First-principles data

compound & space group & case & theory & remark & result \\
\hline
silver copper sulfide (AgCuS) & Cmcm, no. 63 & -1.2% biaxial strain in the (010) plane & PET-OMAD-S+D3(BJ) (machine-learned potential) & doubtful: it relaxed to a cell whose proportions differ from the given one's by over 8% & E_strained − E_unstrained 1.613 meV atom⁻¹; mean in-plane normal stress in the tension-positive convention -1.270 GPa \\
Zr3Ti3C2N4 & Cm, no. 8 & +3% uniaxial strain along [010] & r2SCAN & - & maximum first-shell C–neighbour separation r_max 2.320 angstrom; mean transverse strain ε_trans -0.645 % \\